[r2SCAN+rVV10] NiSe6I2 (P-1, No. 2): volume = 28 Å³/atom
[r2SCAN+rVV10] LaAl3C3 (P63/mmc): volume = 13 Å³/atom
[r²SCAN] Co3Al2O8 (R-3m): volume = 9 Å³/atom
[HSE] Zn3Al14O24 (I-4m2, No. 119): volume = 9 Å³/atom